First-principles data

Within r2SCAN ΔSCF, a Zn atom (with a share of the trapped electrons; neighbours O at 2.01, 2.07 and 2.07 Å; nearest metal Ga at 2.40 Å; 1.41 Å from the defect) at an O vacancy holding one H (charge -1; as H on metal; the missing O was bonded to 2 In and 1 Zn; nearest metals Zn at 1.4 Å, Ga at 1.5 Å, In at 2.4 Å, Zn at 2.9 Å and Zn at 3.5 Å) in amorphous InGaZnO4 (cooled at 3 K/ps) (remark: not checked against measurements; a learned potential made the glass; metals trap two of the electrons, and in HSE06 such forms are almost never as stable as charge +1; without the cell's charged background, about 0.2 eV higher per unit of positive charge) is found to have a Zn 2p binding energy relative to the average for zinc in the defect-free film of 0.07 eV.